{"compound": "KBaHgSb", "space_group": "F-43m, cubic", "system": "(110) face, t_film = 11.6 Å", "method": "N12-SX", "conduction band minimum below the vacuum level [eV]": 1.78}
{"compound": "BaMgSi", "space_group": "Pnma, orthorhombic", "system": "neutral antisite Mg on the Ba sublattice, 24-atom supercell", "method": "r2SCAN", "average nearest-neighbor outward relaxation at the defect site [Å]": -0.060, "maximum host-atom displacement [Å]": 0.229}
{"compound": "hafnium oxide (HfO2)", "system": "(100) thin film, about 7 Å thick, with sulfur in place of the outermost oxygen", "method": "WC", "work function φ [eV]": 4.22}
{"compound": "BaCu8P4", "space_group": "P-1, triclinic", "method": "HISS", "near-Fermi-level density of states (DOS, window half-width ≈ 0.4 eV) [states/eV per atom]": 0.219}